First-principles data

Compound	Space group	Case	Theory	Remark	Result
Al5W	P6_322, #182	at stoichiometry	PBEsol + transition-state theory with r²SCAN vibrations	the same calculation in r2SCAN missed its lab check on diffusion in compounds; a lower path may exist	E_a of the formula-unit net-transport diffusivity (not tracer) at 300 °C, ⊥ c 4.61 eV; common logarithm of the basal-plane net-transport diffusivity (not the tracer value) of whole formula units in cm²/s at 100 °C -61.1; common logarithm of the basal-plane net-transport diffusivity (not the tracer value) of whole formula units in cm²/s at 300 °C -39.3; common logarithm of the basal-plane net-transport diffusivity (not the tracer value) of whole formula units in cm²/s at 400 °C -33.3
TiN(100) (clean surface)	-	reaction Mo(PhEt)2 → Mo(PhEt)* + PhEt* (Mo(PhEt)2 = bis(ethylbenzene)molybdenum) at a full inhibitor layer of butanethiol (bound by BuSH → C4H9S* + ½ H2; 5.6 per nm²), less one molecule per cell,, surface cell area 1.78 nm²	optB88-vdW//r²SCAN+rVV10	not checked against measurements; a structure isn't fully relaxed; from a constrained structure, not a true saddle; the inhibitors move aside, over an unknown barrier; the reference layer relaxed to a lower form	TS energy relative to separated reactants 7.38 eV; E_TS(inhibited) − E_TS(uninhibited), each at its best site 7.54 eV
Al(CH3)Cl* → AlCl* + CH3* reaction on aluminum-terminated γ-TiAl(110)	-	-	RPBE//rev-vdW-DF2	this method puts whole depositions too far uphill	energy of reaction with all species adsorbed separately 0.30 eV
a-Si3N4 surface bearing 4.3 NH2 groups and 4.3 NH groups per nm²	-	bis(ethylcyclopentadienyl)ruthenium adsorbed on a full inhibitor layer of butylamine (bound by BuNH2 → C4H11N*; 1.7 per nm²), less one molecule per cell,, surface cell area 1.16 nm²	rev-vdW-DF2//r²SCAN+rVV10	not checked against measurements; one patch of a glass that a learned potential made; the slab has a lower form	molecular ΔE_ads (negative for binding) -0.94 eV